{"formula": "Cu_4 on TiN(111) capped by a full O layer in the would-be N positions, one third of it H-covered", "case": "lowest form found, unreacted with the surface", "xc": "RPBE", "remark": "the same calculation in r2SCAN+rVV10 missed its lab check; the intact adatom is only metastable; an idealized termination", "adatom detachment energy (one atom, final state an isolated adatom) [eV]": 0.97}